Calculated properties

## polar Pca2₁ ZrO2 containing Y on 12.5% of cation sites together with compensating O-site vacancies on 3.12% of O sites, epitaxial constraint: polar phase (001), biaxial strain 0%, orientation of lowest energy for this phase, 1 SQS, Zr28Y4O62
r2SCAN+rVV10 results
effective coordination number (ECN) of Y: 6.8
average bond length of Y: 2.297 Å
effective coordination number (ECN) of Zr: 6.5
average bond length of Zr: 2.137 Å
effective coordination number (ECN) of O: 3.3
average bond length of O: 2.149 Å